Simulation summary

crystal  space group  system  method  remark  result
C₆H₇NO₃  P2₁/m  -  HSE06+D3(BJ)  -  computed band gap 4.33 eV
IrMoRhTa  Pmmm  -  PET-OMat-S (machine-learned potential)  -  lowest optical phonon at the zone centre (negative if imaginary) 101.6 cm⁻¹
GaGe₃Rh₄  R3  -  PBEsol  -  density of states within about 0.2 eV of the Fermi level 0.608 states/eV per atom
Ag₃Al₆CoNi₂  Pm  -  r2SCAN  -  volume 13.8 Å³ per atom
O₁₂Ti₃Y₄  R3̄  -  r2SCAN  -  volume 11.3 Å³ per atom
S₄Sn₃Te₄V  P3m1  -  LDA  -  magnetic moment 0.10 μB per atom
Pt₃Se₄Te₄V  P3m1  no spin  r2SCAN  doubtful: it includes the strain energy of another functional's geometry  energy relative to the ferromagnetic start 404.4 meV per V atom
SbTl₃  Pm3̄m  -  r2SCAN  -  density of states within about 0.4 eV of the Fermi level 0.474 states/eV per atom; highest zone-centre vibration of the computed cell 72.74 cm⁻¹